Computed values

Compound & Space group & Case & Method & Remark & Result \\
\hline
β-phase Si$_3$N$_4$ (10$\bar{1}$0) surface with areal densities of 4.5 NH$_2$/nm² and 4.5 NH/nm² & - & band of the N-H stretch of NH bonded to two Si (5 modes per cell) at the reacting site before the step N-H* + HfCl4 → N-HfCl3* + HCl, 1.3 nm² per periodic cell & rev-vdW-DF2 & not checked against measurements & absolute IR intensity A per cell (E-field perpendicular to the surface) 16 km/mol \\
α-quartz SiO2 & P3221 & vacancy of O next to a vacancy of Si, in its lowest form at each charge & HSE & the supercell may bias an open shell's anisotropy; depends on the cell's size; not checked against measurements & ε(0/-1) − E$_{VBM}$ at ΔV/V = -1.5% (hydrostatic) 3.739 eV; (0/-1) charge transition level above the VBM at -1% strain under uniaxial stress along [100], most favorable defect orientation 3.716 eV \\